Compound & Symmetry & System & Theory & Chroma √(a*² + b*²) & Solar absorption efficiency of a flat surface [%] & Visible light transmittance of a film 10 nm thick [%] & Width of the photon-energy interval showing hyperbolic behaviour [eV] & Difference in %R between polarizations (λ = 250 nm) [points] \\
\hline
hexagonal Al$_4$YB & P6/mmm & wavelength: 250, thickness: 10 & DFT-PBE & 4 & 32 & 17 & 0.00 & 2 \\